Task: estimate the RPBE//rev-vdW-DF2 result for atomic I surface species on the Si-terminated (110) face of Mo3Si (remark: the same calculation in rev-vdW-DF2 missed its lab check).
Answer: adsorption energy ΔE_ads (exothermic negative) -2.02 eV and formation energy relative to HI(g) and H2(g) -0.99 eV

Task: estimate the r2SCAN+rVV10 result for Fe(acac)3 on hydroxyl-terminated α-Al2O3(0001) with 15.3 nm⁻² bridging OH (coverage 0.73 per nm², intact) (remark: not checked against measurements).
Answer: adsorbate binding energy Eb (more negative = stronger binding) -1.31 eV

Task: estimate the RPA@PBEsol//r2SCAN+rVV10 result for SiH4 adsorbed on the amorphous InGaZnO4 surface carrying 6.9 OH per square nanometre (coverage 0.86 per nm², intact) (remark: not checked against measurements; one small patch, and a learned potential made the glass; the surface is metastable, as it has a lower form).
Answer: adsorbate binding energy Eb (more negative = stronger binding) -0.24 eV

Q: What does RPBE//rev-vdW-DF2 give for the Cl adatom on O-precovered, Al-terminated RuAl(100) (20.5 O/nm²) (1.07 nm² cell) (remark: the same calculation in rev-vdW-DF2 missed its lab check on clean surfaces; the surface itself rearranges; the layer rearranges into a lower form than its reference; may include a further rebuilding of the surface)?
A: The adsorption energy ΔE_ads (exothermic negative) is -2.40 eV and the ΔE_ads relative to the clean surface (positive = weaker adsorption) is 1.51 eV.